formula & system & method & remark & average Cu–Ti bond length between deposited atoms and the substrate [Å] \\
\hline
face-centred cubic copper (111) surface beneath a thin melt-quenched titanium layer & 26×10¹⁸ atoms/m² layer, arithmetic mean of 2 samples, lateral supercell area 89 Å² & DFT (r2SCAN) & a learned potential made the layer & 2.88 \\
fcc Cu(110) slab with one Ti adsorbate atom per surface supercell & in-plane cell area 108 Å² & DFT (r2SCAN) & - & 2.73 \\